Computed values

Formula	Space group	System	Theory	Remark	Result
LaLuS2	R3m	-	PET-OMat-S (machine-learned potential)	-	formation energy per atom -1.99 eV/atom
CoSn2	No. 140	-	r²SCAN	-	formation energy per atom 0.11 eV/atom
ordered CdS0.5Se0.25Te0.25	No. 38	-	TASK	-	electron band mass 0.17 m_0
Mg2H2O3	No. 164	-3% uniaxial strain along [11-20]	HSE06+D3	without LO-TO splitting	highest optical phonon frequency at Γ 3993 cm⁻¹
NbTa2Mo5	No. 139	-	PET-OMAD-S (machine-learned potential)	-	bulk modulus B 225 GPa
Mg3ZnGa2Al3	No. 189	-	HSE	-	computed electronic band gap 0.00 eV
ordered Cs0.25K0.75Cl	No. 65	-	rVV10	-	computed electronic band gap 4.46 eV
KMg4SbBi2	No. 123	-	SevenNet-l3i5 (machine-learned potential)	-	volume 31.9 Å^3/atom
Ti4MoCu3	No. 99	-	rMS-RPBEl	-	formation energy per atom 0.01 eV/atom
Be4Zn2S3Se3	P3m1	-	GGA-PBEsol	-	computed electronic band gap 2.06 eV
Pd6CuNiZn4	No. 139	-	DFT-LDA	-	density of states within about 0.4 eV of the Fermi energy 0.587 states/eV per atom
In4HgSeTe2	No. 10	at 2 GPa	r²SCAN	-	minimum optical phonon frequency ω_min at the Γ point (imaginary modes negative) 31.99 cm⁻¹